reaction Ni(iPr-dad)2* → Ni(iPr-dad)* + iPr-dad* on Ni/Si-terminated NiSi(111) precovered with 2.6 H per nm², 1.54 nm² cell, iPr-dad: 1,4-diisopropyl-1,4-diazabutadiene by rev-vdW-DF2 (remark: this method missed its lab check on clean surfaces' barriers; the layer rearranges into a higher form than its reference, and a lower one may exist; DFT didn't follow the whole path; the saddle is mainly another motion than the bond's breaking) → activation energy from the adsorbed reactant 0.96 eV
single interstitial Ru atom in a-MgAl2O4, charge state q = +1, arithmetic mean over cells by r²SCAN+rVV10 on r²SCAN geometries (remark: not checked against measurements; a learned potential made the glass; a lower path may be missing) → migration barrier over 10 Å from the lowest-energy site 2.21 eV
one H2 molecule on free-standing graphene with a 16-atom hole (four rings, fused as in pyrene) whose 10 rim atoms are replaced by O by r²SCAN+rVV10 → change in zero-point energy on going from the free gas to the transition state for passing through 0.026 eV
interstitial H near the interface of amorphous La2O3 on amorphous HfO2, 5.3 Å into the amorphous La2O3 from interface 2, bonded to 1 La + 1 O at charge +1, bonded to 3 La at charge -1, Fermi level at the VBM of amorphous La2O3, against H2 molecules by DFT (r2SCAN) (remark: one site in one model; not checked against measurements) → formation energy, charge state +1 -2.36 eV
an O vacancy near the interface of amorphous La2O3 on amorphous SiO2, 6.0 Å into the amorphous SiO2 from interface 1, at a site bonded to 2 Si by hybrid DFT (HSE06) (remark: one site in one model; shallow levels aren't counted) → lowest-formation-energy charge state with the Fermi level at the valence band edge of amorphous La2O3 2 e, defect charge state with the Fermi level at the conduction band edge of amorphous La2O3 0.00 e
Ir(111), with a quarter layer of O in fcc hollows (2×2), band of the C-C stretch of CH bonded to two C and Ru (mixed with the bend of CH bonded to two C and Ru; the higher in wavenumber of 2 such; 2 modes per cell) at the reacting site after the step RuCp2 → Ru(C5H5)* + C5H5*, 1.0 nm² cell by DFT-PBEsol (remark: the product may have lower forms) → average length of the stretching bonds 1.432 Å
amorphous SiO2 bearing free OH, reconstructed and then loaded with 2.8 HCl per square nanometre, recoil ejection of HCl from the surface, 1.45 nm² cell at 0 K, HCl (no covalent bonds to the surface, Cl 1.35 Å under the highest atom) kicked as a whole along the outward normal by DFT (r2SCAN) (remark: not checked against measurements; a learned potential made the glass) → unrelaxed removal energy of neutral HCl (all atoms fixed) 0.71 eV
a-In–Ga–Zn–O with cation ratio In:Ga:Zn = 1:3:6, Ga atom (with a share of the trapped electrons; neighbours O at 1.86, 1.88 and 1.90 Å; nearest metal Zn at 2.45 Å; 1.64 Å from the defect) at an O vacancy (charge 0; the missing O was bonded to 1 Ga and 3 Zn; nearest metals Zn at 1.5 Å, Ga at 1.6 Å, Zn at 2.0 Å, Zn at 2.7 Å and Zn at 3.5 Å) by DFT (r2SCAN) (remark: not checked against measurements; a learned potential made the glass; with the core hole its sign may differ) → initial-state gallium 1s core-electron binding energy minus its mean value in the film without defects -0.09 eV, initial-state contribution to the Ga 1s binding energy shift, referenced to the same atom with no defect present 0.03 eV
bare Ge(100) in the p(2×2) buckled-dimer reconstruction, N atom (in C2H6N; bonded to 2 C, and to Ge of the surface) of the adsorbed product of the step Ta(NMe2)5 → Ta(NMe2)4* + NMe2*, surface coverage 0.78 nm⁻² by r²SCAN ΔSCF on r²SCAN+rVV10 geometries (remark: its lab check passed, but had no case like this; the product may have lower forms) → EB(N 1s) (adsorbate-free surface E_vac = 0, calibrated to one experimental line) 402.85 eV
monoclinic ZrO2 (P21/c), Os on Zr's site, charge +3, spin 1/2, about C1 symmetry, nucleus: O with 1 Os at 1.94 Å and 3 Zr at 2.25 to 2.41 Å, 1.94 Å from the atom with the most spin by hybrid DFT (HSE06) → ¹⁷O A_iso -3.56 MHz, anisotropic part b of the ¹⁷O hyperfine interaction (A∥ = a_iso + 2b) -10.4 MHz, ¹⁷O CQ -6.43 MHz, quadrupole asymmetry parameter 0.53, spin density integrated over the atom's Voronoi cell 0.049 electrons, integrated s spin density inside the atomic PAW sphere 0.001 electrons
hydroxylated monoclinic HfO2(001), with 7.6 bridging OH per nm², then modified (OH replaced by Cl: 0.9 per nm²), recoil ejection of Cl from the surface, single trajectory, topmost Cl bonded to 2 Hf atoms of the slab and given 6.525 eV of kinetic energy along the outward normal, 1.06 nm² supercell, T = 0 K by r²SCAN molecular dynamics → ΔPE at 8.8 fs 0.56 eV, ΔPE at 17.8 fs 1.40 eV, ΔPE at 28.3 fs 2.16 eV, ΔPE at 38.8 fs 2.67 eV, ΔPE at 50.8 fs 3.05 eV, ΔPE at 62.8 fs 3.35 eV
β-silicon nitride, Zn replacing Si, 1×10^20 uncharged defects per cm³, each with 2 unpaired electrons by r²SCAN + T-matrix and Boltzmann transport (remark: this method missed its lab check; leaves out scattering by the defect's spin or reorientation; this method makes the pure crystal's conductivity far too high; the force constants are rough; sensitive to a small gap between the defect's levels) → mean phonon-defect scattering rate at 2 THz (force-constant perturbation only) 2.2 ns⁻¹, mean phonon-defect scattering rate at 3 THz (force-constant perturbation only) 28 ns⁻¹, mean phonon-defect scattering rate at 4 THz (force-constant perturbation only) 37 ns⁻¹, mean phonon-defect scattering rate at 6 THz (force-constant perturbation only) 230 ns⁻¹, mean phonon-defect scattering rate at 8 THz (force-constant perturbation only) 210 ns⁻¹, mean phonon-defect scattering rate at 12 THz (force-constant perturbation only) 150 ns⁻¹
tetragonal strontium titanate, Ru replacing Ti, charge +2, spin 1, about C1 symmetry, nucleus: O with 1 Ru at 1.87 Å, 1 Ti at 2.12 Å and 3 Sr at 2.71 to 2.81 Å, 1.87 Å from the atom with the most spin by PBEsol on HSE06 geometries (remark: some of the distortion may be the host's own; the sign means little, as η is near 1) → ¹⁷O CQ 2.55 MHz
TiSi2O6 (amorphous), reaction Si-O + H2O → Si-OH + H-O of one molecule with one Si-O bond, single site picked for low TS energy, d(Si–O) = 1.66 Å, attacked Si coordination 4 O, leaving O coordination 1 Si + 1 Ti, ∠Si–O–Ti = 142° by r²SCAN+rVV10 (remark: barely checked against measurements; a learned potential made the glass; other bonds change too; probably about 0.2 eV too low, to judge by coupled cluster on molecules; the search is unsure in glasses with a metal; counted from a lower form of the glass) → ΔE‡ (relative to the separated gas molecule and glass) -0.08 eV
bare TiN(100), one impact of a neutral 25 eV H atom, incident along the normal, aimed at a point 0.1 Å from the highest Ti atom, on a line that passes 0.10 Å from Ti 0.2 Å below the top and 0.10 Å from N 2.2 Å below the top, slab at 0 K, at the moment of the greatest force on the projectile by RPBE on r²SCAN geometries (remark: not checked against measurements; the pseudopotentials make the closest collision's repulsion too high; one trajectory, not a mean; leaves out the loss to the electrons, which may be larger) → potential energy with respect to the substrate at rest and the projectile at infinite separation 24.57 eV
dissociation of adsorbed SiH3CH3 into adsorbed SiH2CH3 and adsorbed H on Ni-terminated δ-Ni2Si(100), axes ordered b < a < c, at a CO precoverage of 5.7 nm⁻², supercell area of 1.05 nm² by harmonic transition-state theory on RPBE//rev-vdW-DF2 (remark: the layer rearranges into a higher form than its reference, and a lower one may exist; no saddle was found on the path) → log10 of the forward rate coefficient in s⁻¹ at 200 °C 11.6, log10 of the forward rate coefficient in s⁻¹ at 300 °C 11.9, log10 of the forward rate coefficient in s⁻¹ at 400 °C 12.2, lg(k_rev/s⁻¹) at 300 °C, site-normalised, unit coverages 13.1, log10 of the reactive uptake coefficient at 300 °C, excluding site blocking by the layer -1.1